Computed values

formula & symmetry & system & theory & remark & substitution energy [eV] \\
\hline
NiFe$_{7}$ & P4/mmm & Cu$_\text{Ni}$, sublattice concentration 1/4 & r2SCAN & doubtful: it includes the strain energy of another functional's geometry & 0.1 \\
TaNbWAl9 & Fmm2 & Cd substituting for Al (next to 8 Al, 2 Nb, 1 Ta and 1 W), 1 in 27 & r²SCAN+SOC & - & 0.9 \\
chalcopyrite magnesium germanium arsenide & - & Mo$_\text{Ge}$, sublattice concentration 1/8 & PET-OMat-S (machine-learned potential) & - & 1.5 \\
HgZn3Te4 & Pmm2 & Br substituting for Te (next to 2 Hg and 2 Zn), 1 in 16 & r2SCAN & doubtful & 0.3 \\
Ge$_{7}$S$_{2}$Se$_{3}$Te$_{2}$ & Cm & As$_\text{Te}$ (site 2 of 2), sublattice concentration 1/6 & PBEsol & doubtful: it relaxed to a cell whose proportions differ from the given one's by over 8% & 0.4 \\
Al$_{5}$Mo & R$\bar{3}$c & Zn$_\text{Mo}$, sublattice concentration 1/8 & r2SCAN & - & 3.0 \\
In$_{2}$ScN$_{3}$ & P$\bar{3}$m1 & Hf$_\text{Sc}$, sublattice concentration 1/4 & r2SCAN & doubtful & 1.3 \\
In$_{4}$N$_{2}$PAs & P3m1 & Ge$_\text{P}$, sublattice concentration 1/4 & r²SCAN+SOC & doubtful: it includes the strain energy of another functional's geometry & 1.5 \\
Co$_{8}$N & Fm$\bar{3}$m & C$_\text{N}$, sublattice concentration 1/4 & r²SCAN+rVV10 & doubtful: it includes the strain energy of another functional's geometry & 0.6 \\
AuY$_{2}$P$_{2}$O & C2/m & F$_\text{O}$, sublattice concentration 1/6 & PBEsol & - & 0.2 \\
cubic zinc peroxide & - & boron on the zinc site, 1-in-8 replacement & BLYP & doubtful: it includes the strain energy of another functional's geometry & 0.4 \\
GaCuMg$_{2}$S$_{4}$ & I$\bar{4}$2m & Se$_\text{S}$, sublattice concentration 1/16 & r2SCAN & - & 0.4 \\
SrZn2 & P6/mmm & Ga substituting for Zn, 1 in 24 & WC & doubtful: it includes the strain energy of another functional's geometry & -0.7 \\
Ga$_{3}$P$_{2}$As & P3m1 & Al$_\text{Ga}$ (site 2 of 6), sublattice concentration 1/24 & PBEsol+D3(BJ) & doubtful: it includes the strain energy of another functional's geometry & -0.3 \\
ordered Hf$_{0.75}$Ti$_{0.25}$O$_{2}$ & P$\bar{4}$3m & P$_\text{O}$ (3-fold site), sublattice concentration 1/16 & LAK & doubtful: it includes the strain energy of another functional's geometry & 8.7 \\
IGZO & R3m & Sr$_\text{In}$, sublattice concentration 1/4 & r2SCAN & - & 0.1 \\
SnAg$_{2}$BaS$_{2}$Se$_{2}$ & C2 & Te$_\text{Se}$, sublattice concentration 1/8 & r²SCAN+SOC & doubtful: it includes the strain energy of another functional's geometry & 0.6 \\
ZrHfCN & P3m1 & O$_\text{N}$ (site 1 of 3), sublattice concentration 1/9 & MACE-MPA-0 (machine-learned potential) & - & -1.6 \\
ordered LiIn$_{0.5}$Ga$_{0.5}$S$_{2}$ & I$\bar{4}$ & Ge$_\text{In}$, sublattice concentration 1/4 & LDA & doubtful: it includes the strain energy of another functional's geometry & 1.6 \\
PbZr$_{2}$Ba$_{3}$O$_{9}$ & P$\bar{3}$m1 & Ta$_\text{Zr}$, sublattice concentration 1/6 & r2SCAN & - & 1.8 \\
In$_{3}$RuBa & R$\bar{3}$m & Ag$_\text{Ru}$, sublattice concentration 1/7 & HSE06 & - & 1.3 \\
hexagonal niobium diboride & - & Mg$_\text{Nb}$, sublattice concentration 1/8 & PET-MAD-S 1.6 (machine-learned potential) & - & 1.0 \\
NiTi$_{2}$B$_{2}$ & P4/mbm & Al$_\text{Ni}$, sublattice concentration 1/8 & PBEsol & - & 0.3 \\
Ga$_{2}$PdRhLa & I$\bar{4}$m2 & Si$_\text{Ga}$, sublattice concentration 1/10 & PBEsol & - & -0.6 \\
CsCl-type PdSc & - & Cd$_\text{Pd}$, sublattice concentration 1/16 & HSE06 & doubtful: it includes the strain energy of another functional's geometry & 1.7 \\
ordered Mg$_{0.5}$Cd$_{0.5}$S & P$\bar{4}$m2 & Cu$_\text{Mg}$, sublattice concentration 1/8 & HSE06 & - & 3.3 \\
In$_{2}$S$_{2}$Se & I4$_{1}$md & P$_\text{S}$, sublattice concentration 1/16 & vdW-DF-C09 & doubtful: it includes the strain energy of another functional's geometry & 2.5 \\
K2TlInO4 & P2/m & Ga substituting for Tl, 1 in 6 & LDA & doubtful: it includes the strain energy of another functional's geometry & -2.5 \\
WCuBa$_{2}$O$_{6}$ & I4/mmm & Cl$_\text{O}$ (5-fold site), sublattice concentration 1/24 & PBEsol & - & 1.4 \\
AlB2-type VB2 & P6/mmm & Gd substituting for V, 1 in 8 & r2SCAN & doubtful & 2.8 \\
trichromium silicide & Pm$\bar{3}$n & Ta$_\text{Cr}$, sublattice concentration 1/24 & LDA & doubtful: it includes the strain energy of another functional's geometry & 0.7 \\
LuGe$_{2}$TaO$_{8}$ & I$\bar{4}$ & S$_\text{O}$ (site 2 of 2), sublattice concentration 1/16 & r2SCAN & - & 4.5 \\